Simulation summary

The band of the antisymmetric N-C stretch of CH3 bonded to N (3 modes per cell) at the reacting site after the step O-H* + Hf(NMe2)4 → O-Hf(NMe2)3* + HNMe2 on AlN(10-10), with one OH on each top Al and one H on each top N (0.9 nm² cell) was studied in r2SCAN+rVV10 (remark: not checked against measurements; noisy force constants; the product may have lower forms), where its infrared intensity (per cell, field normal to the surface) equals 17 km/mol.